Calculated properties

When YZn3P3 (space group P63/mmc) is calculated with r2SCAN+SOC, the valence spin splitting is 0.00 meV, the valence spin splitting coefficient α is 0.00 eV Å, the conduction spin splitting is 0.00 meV and the conduction spin splitting coefficient α is 0.00 eV Å.
We ran r2SCAN+SOC on AgBi5Nb4O18 (space group Cm, #8) and found that its valence spin splitting is 48 meV, its conduction spin splitting is 110 meV and its conduction spin splitting coefficient α is 0.75 eV Å.
When LiBeN (space group P2_1/c, #14) is calculated with r2SCAN+SOC, the valence spin splitting is 0.00 meV, the valence spin splitting coefficient α is 0.00 eV Å, the conduction spin splitting is 0.00 meV and the conduction spin splitting coefficient α is 0.00 eV Å.
We ran r2SCAN+SOC on KSb4F13 (space group I-4) and found that its valence spin splitting is 0.00 meV and its conduction spin splitting is 0.00 meV.
When TlRuO4Cl (space group C2/m, #12) is calculated with r2SCAN+SOC, the valence spin splitting is 0.00 meV, the valence spin splitting coefficient α is 0.00 eV Å, the conduction spin splitting is 0.00 meV and the conduction spin splitting coefficient α is 0.00 eV Å.
When Sr3ScP3 (space group P2_1/c, #14) is calculated with r2SCAN+SOC, the valence spin splitting is 0.00 meV, the valence spin splitting coefficient α is 0.00 eV Å, the conduction spin splitting is 0.00 meV and the conduction spin splitting coefficient α is 0.00 eV Å.
We ran r2SCAN+SOC on Rb2LiGaF6 (space group R-3m, #166) and found that its valence spin splitting is 0.00 meV, its valence spin splitting coefficient α is 0.00 eV Å, its conduction spin splitting is 0.00 meV and its conduction spin splitting coefficient α is 0.00 eV Å.
We ran r2SCAN+SOC on C10H8O8Zn (space group C2/c, #15) and found that its valence spin splitting is 0.00 meV, its valence spin splitting coefficient α is 0.00 eV Å, its conduction spin splitting is 0.00 meV and its conduction spin splitting coefficient α is 0.00 eV Å.